Simulation summary

Compound; Space group; System; measured; Method; Remark; Result
Zr2C; P-31m; -; -; rVV10; -; electronic density of states near the Fermi level (within about 0.2 eV) 1.042 states/eV per atom
GaAuS2; P4_2/m; -; -; PBEsol; -; "C13 6.48 GPa; C33 61.28 GPa; C44 4.72 GPa; Voigt-Reuss-Hill Poisson ratio ν_VRH 0.228; isotropic aggregate VP 1.805 km s⁻¹; transverse elastic wave velocity in the polycrystal 1.072 km s⁻¹"
WMoS2Se2; P-6m2; -; -; BEEF-vdW; doubtful; hole effective mass mh* harmonically averaged over directions 1.066 mₑ
In4N2PAs; Pm; -; -; r²SCAN; without LO-TO splitting; highest-frequency Γ mode without LO–TO splitting 499 1/cm
ordered Cs1.5Rb0.5Te; P-4m2; -; -; PBEsol+D3(BJ); -; ΔHf -1.0 eV/atom
Ag2MgSr2Ba; I4mm; -; -; r²SCAN; -; "electronic density of states near the Fermi level (within about 0.4 eV) 0.782 states/eV per atom; largest normal-mode wavenumber at the simulation cell's Brillouin-zone center 159.7 1/cm; mixing energy relative to Ba3MgAg2 and Sr3MgAg2 in the P4/mmm structure 5.098 meV atom⁻¹"
AlTa2; I4/mmm; -; -; r²SCAN; -; lowest zone-center optical phonon frequency (negative if imaginary) 145.8 1/cm
BaSb2O6; P-31m; -; -; r²SCAN; -; ΔHf -2.1 eV/atom
Zn2RhBa; R3m; -; -; LDA; -; "electronic density of states near the Fermi level (within about 0.2 eV) 0.490 states/eV per atom; average band velocity magnitude at EF 4.134 10⁵ m/s"
hexagonal BaBr2; -; -; BaBr2 (orthorhombic, Pnma): density = 4.781 g/cm³ (298 K); r²SCAN; -; "a 8.543 Å; c lattice constant 4.882 Å; theoretical density 4.797 g/cm^3; avg. NN distance rNN 3.322 Å; average bond length from Br to its 4 closest atoms 3.397 Å"
GaPdYLa; Amm2; -; -; r²SCAN+SOC; -; V/N 25 Å3/atom
Ni5V; F-43m; using the ZrNi5 cell parameters; -; PBEsol; without LO-TO splitting; highest-frequency Γ mode without LO–TO splitting 419 1/cm